r2SCAN meta-GGA predicts that LaPdAu (P-62m) has a La 5d orbital occupancy per atom of 2.1, a mean energy of the filled lanthanum 5d states measured from the Fermi level of -2.78 eV, a La 4f orbital occupancy per atom of 0.2, a mean energy of the filled lanthanum 4f states measured from the Fermi level of -2.61 eV, a Pd 4d orbital occupancy per atom of 9.3 and a mean energy of the filled palladium 4d states measured from the Fermi level of -3.04 eV.
r2SCAN meta-GGA gives MnPd5Ge (P4/mmm) a Ge 4p orbital occupancy per atom of 2.7 and a mean energy of the filled germanium 4p states measured from the Fermi level of -4.04 eV.
r2SCAN meta-GGA predicts that La2AuZnGe2 (Pmm2) has a La 5d orbital occupancy per atom of 2.1, a mean energy of the filled lanthanum 5d states measured from the Fermi level of -2.28 eV, a La 4f orbital occupancy per atom of 0.2, a mean energy of the filled lanthanum 4f states measured from the Fermi level of -1.80 eV, an Au 5d orbital occupancy per atom of 9.5 and a mean energy of the filled gold 5d states measured from the Fermi level of -5.25 eV.
r2SCAN meta-GGA predicts that Sr3Ge5 (P-62m) has a Ge 4s orbital occupancy per atom of 1.5, a mean energy of the filled germanium 4s states measured from the Fermi level of -8.58 eV, a Ge 4p orbital occupancy per atom of 3.2 and a mean energy of the filled germanium 4p states measured from the Fermi level of -2.71 eV.